First-principles data

Task: estimate the HSE06 on r2SCAN+rVV10 geometries result for the 180° domain wall on (10-10) in wurtzite Ga0.917B0.083N (the zigzag inversion boundary IDB*, one random arrangement of 216 sites) (remark: not checked against measurements).
Answer: wall energy 306 mJ/m² and mean DW migration barrier, planar wall, per step 544 mJ/m²

Task: estimate the HSE06 on r2SCAN+rVV10 geometries result for the 180° wall between polar domains on the (31-40) plane of wurtzite ZnO (an IDB* with a kink every 3½ cells, whose step moves those kinks, at +3% biaxial strain across the polar axis) (remark: not checked against measurements).
Answer: wall energy 133.1 mJ/m² and DW migration barrier (whole wall, one step) 41.9 mJ/m²

Q: What does LDA on r2SCAN+rVV10 geometries give for the 180° DW on (110) in o-HfO2 (Pca21) (a twin that exchanges a and b, by the operation (b,-a,-c)) (remark: not checked against measurements; the cell's two walls differ)?
A: The wall energy is 571.9 mJ/m² and the wall-migration barrier for the entire wall advancing one step, each O staying in its own cation tetrahedron is 126.1 mJ/m².

Q: What does r²SCAN give for the 180° wall between polar domains on the (11-20) plane of wurtzite SiC (the armchair inversion boundary, at +2% biaxial strain across the polar axis) (remark: not checked against measurements)?
A: The wall energy is 477.8 mJ/m², the DW migration barrier (whole wall, one step) is 540.9 mJ/m² and the polarisation difference between the two domains separated by the wall is 366.5 μC cm⁻².

Task: estimate the r2SCAN+rVV10 result for the 180° wall between polar domains on the (31-40) plane of wurtzite InN (an IDB* with a kink every 3½ cells, whose step moves those kinks, at +4% biaxial strain across the polar axis) (remark: not checked against measurements; one structure has almost no gap).
Answer: wall energy 189.5 mJ/m² and DW migration barrier (whole wall, one step) 57.8 mJ/m²

Q: What does r2SCAN+rVV10 give for the 180° wall between polar domains on the (10-10) plane of wurtzite Al0.833Zn0.083Hf0.083N (the zigzag inversion boundary IDB*, one random arrangement of 216 sites) (remark: not checked against measurements)?
A: The wall energy is 217 mJ/m² and the mean DW migration barrier, planar wall, per step is 366 mJ/m².

Task: estimate the HSE06 on r2SCAN+rVV10 geometries result for the 180° DW on (110) in o-Hf0.5Zr0.5O2 (Pca21) (with the tetragonal pattern reversed and the polar layers in register, cations ordered in planes that alternate along c) (remark: not checked against measurements).
Answer: wall energy 202.2 mJ/m² and barrier for the whole domain wall to move one step, with oxygen crossing the cation plane 54.4 mJ/m²

Task: estimate the PBEsol result for the 180° DW on (010) in o-ZrO2 (Pca21) (with the tetragonal pattern reversed and the polar layers shifted by half a cell, at -1% biaxial strain across the polar axis) (remark: not checked against measurements; the cell's two walls differ).
Answer: wall energy 190.9 mJ/m² and wall-migration barrier for the entire wall advancing one step, each O staying in its own cation tetrahedron 325.3 mJ/m²

Task: estimate the PBEsol result for the (100)-oriented 180° domain wall in tetragonal KNbO3 (at -1% biaxial strain across the polar axis) (remark: not checked against measurements).
Answer: wall energy 16.8 mJ/m² and polarisation difference between the two domains separated by the wall 91.0 μC cm⁻²

Q: What does LDA on r2SCAN+rVV10 geometries give for the 180° DW on (010) in o-Zr0.982Si0.018O2 (Pca21) (with the tetragonal pattern reversed and the polar layers in register, which is locally Pbca, one random arrangement of 168 sites) (remark: not checked against measurements)?
A: The wall energy is -30 mJ/m².

Task: estimate the r2SCAN+rVV10 result for the 180° wall between polar domains on the (11-20) plane of wurtzite Al0.708Sc0.292N (the armchair inversion boundary, one random arrangement of 240 sites) (remark: not checked against measurements).
Answer: wall energy 235 mJ/m² and mean DW migration barrier, planar wall, per step 178 mJ/m²

Q: What does PBEsol on r2SCAN+rVV10 geometries give for the 180° wall between polar domains on the (10-10) plane of wurtzite Al0.667Sc0.333N (the zigzag inversion boundary IDB*, one random arrangement of 216 sites) (remark: not checked against measurements)?
A: The wall energy is 156 mJ/m² and the mean DW migration barrier, planar wall, per step is 306 mJ/m².

Q: What does r2SCAN+rVV10 give for the 180° domain wall on (100) in polar orthorhombic (Pca21) Hf0.75Zr0.25O2 (with the tetragonal pattern kept and the polar layers shifted by half a cell, cations ordered with one Zr in each 12-atom cell) (remark: not checked against measurements)?
A: The wall energy is 455.4 mJ/m², the wall-migration barrier for the entire wall advancing one step, each O staying in its own cation tetrahedron is 8.6 mJ/m², the intrinsic coercive field for rigid wall motion at 0 K, with O atoms staying within their cation tetrahedra is 1.0 MV/cm, the change in polarization across the wall, with oxygen staying in its cation tetrahedron is 108.0 μC cm⁻² and the dilation across the domain wall is 13 pm.

Q: What does r²SCAN give for the 180° wall between polar domains on the (31-40) plane of wurtzite AlN (an IDB* with a kink every 3½ cells, whose step moves those kinks, at +4% biaxial strain across the polar axis) (remark: not checked against measurements)?
A: The wall energy is 221.6 mJ/m², the DW migration barrier (whole wall, one step) is 95.9 mJ/m² and the polarisation difference between the two domains separated by the wall is 232.7 μC cm⁻².

Task: estimate the HSE06 on r2SCAN+rVV10 geometries result for the 180° wall between polar domains on the (10-10) plane of wurtzite Al0.833Ca0.083Si0.083N (the zigzag inversion boundary IDB*, one random arrangement of 216 sites) (remark: not checked against measurements).
Answer: wall energy 233 mJ/m² and mean DW migration barrier, planar wall, per step 543 mJ/m²

Q: What does PBEsol give for the 180° wall between polar domains on the (10-10) plane of wurtzite ZnS (the zigzag inversion boundary IDB*, at -4% biaxial strain across the polar axis) (remark: not checked against measurements)?
A: The wall energy is 206.1 mJ/m², the DW migration barrier (whole wall, one step) is 357.0 mJ/m² and the polarisation difference between the two domains separated by the wall is 144.9 μC cm⁻².

Q: What does HSE06 on r2SCAN+rVV10 geometries give for the 180° domain wall on (11-20) in wurtzite Al0.625Sc0.375N (the armchair inversion boundary, one random arrangement of 240 sites) (remark: not checked against measurements)?
A: The wall energy is 188 mJ/m² and the mean DW migration barrier, planar wall, per step is 147 mJ/m².

Q: What does PBEsol on r2SCAN+rVV10 geometries give for the 180° wall between polar domains on the (11-20) plane of wurtzite Al0.333Ga0.667N (the armchair inversion boundary, one random arrangement of 240 sites) (remark: not checked against measurements)?
A: The wall energy is 346 mJ/m² and the mean DW migration barrier, planar wall, per step is 319 mJ/m².

Q: What does r2SCAN+rVV10 give for the 180° DW on (010) in o-Hf0.500Zr0.500O2 (Pca21) (with the tetragonal pattern reversed and the polar layers in register, which is locally Pbca, one random arrangement of 168 sites) (remark: not checked against measurements)?
A: The wall energy is -31 mJ/m² and the mean barrier for the wall to move one step, held flat (with oxygen staying in its cation tetrahedron) is 590 mJ/m².

Task: estimate the PBEsol on r2SCAN+rVV10 geometries result for the 180° wall between polar domains on the (11-20) plane of wurtzite Al0.917Mg0.042Ti0.042N (the armchair inversion boundary, one random arrangement of 240 sites) (remark: not checked against measurements).
Answer: wall energy 272 mJ/m² and mean DW migration barrier, planar wall, per step 263 mJ/m²

Q: What does r²SCAN give for the 180° domain wall on (010) in polar orthorhombic (Pca21) Zr0.75Hf0.25O2 (with the tetragonal pattern kept and the polar layers shifted by half a cell, cations ordered with one Hf in each 12-atom cell) (remark: not checked against measurements)?
A: The wall energy is 287.5 mJ/m², the wall-migration barrier for the entire wall advancing one step, each O staying in its own cation tetrahedron is 64.3 mJ/m² and the change in polarization across the wall, with oxygen staying in its cation tetrahedron is 103.6 μC cm⁻².

Task: estimate the r2SCAN+rVV10 result for the 180° domain wall on (31-40) in wurtzite CdS (an IDB* with a kink every 3½ cells, whose step moves those kinks) (remark: not checked against measurements).
Answer: wall energy 132.2 mJ/m², DW migration barrier (whole wall, one step) 46.0 mJ/m², threshold field for barrier-free displacement of the whole domain wall at 0 K 17 MV/cm and polarisation difference between the two domains separated by the wall 105.7 μC cm⁻²

Task: estimate the LDA on r2SCAN+rVV10 geometries result for the 180° wall between polar domains on the (21-30) plane of wurtzite Al0.750Sc0.250N (an IDB* with a kink every 2½ cells, whose step moves those kinks, one random arrangement of 216 sites) (remark: not checked against measurements).
Answer: wall energy 231 mJ/m²

Task: estimate the r2SCAN+rVV10 result for the 180° wall between polar domains on the (11-20) plane of wurtzite BN (the armchair inversion boundary, at -4% biaxial strain across the polar axis) (remark: not checked against measurements).
Answer: wall energy 1127.9 mJ/m², DW migration barrier (whole wall, one step) 1054.1 mJ/m² and polarisation difference between the two domains separated by the wall 456.2 μC cm⁻²